First-principles data

| compound | symmetry | functional | formation enthalpy [eV/atom] |
|---|---|---|---|
| trigonal Gd₅KS₆ | P3̄m1, no. 164 | r²SCAN | -2.22 |
| cubic Ni₁₄Hf₆Si₉ | Fm3̄m, no. 225 | r²SCAN | -0.72 |
| tetragonal MnLiRbTe₂ | I4̄m2, no. 119 | r2SCAN+rVV10 | -1.06 |
| triclinic MgTlLi₂Br₆ | P1̄, no. 2 | r2SCAN+rVV10 | -1.35 |